r²SCAN run on Cr4AuGaC2 in No. 187, boron atom occupying a carbon lattice site (B(C)), 1 in every 8 substituted (remark: doubtful) finished: spin polarization near EF = 28.61 %, total magnetization of the cell = 10.64 μ_B, maximum atom-resolved spin moment = 2.072 μ_B
LDA run on Ni6InSb in No. 187, neutral hydrogen interstitial defect (H(i)), 24-site supercell, all Δμ = 0 relative to the elemental phases (remark: doubtful: it includes the strain energy of another functional's geometry) finished: E_f = -0.70 eV
PBEsol run on Ti8Al2CN5 in No. 164, zinc atom occupying an aluminum lattice site (Zn(Al)), 25% Zn doping finished: density of states within about 0.4 eV of the Fermi energy = 0.384 states/eV per atom
PBEsol+DMFT run on CoRh2S4 in No. 227 finished: largest lasting magnetic moment of any d shell in the paramagnetic regime = 0.385 μ_B, largest instantaneous d-shell moment m_inst = 1.525 μ_B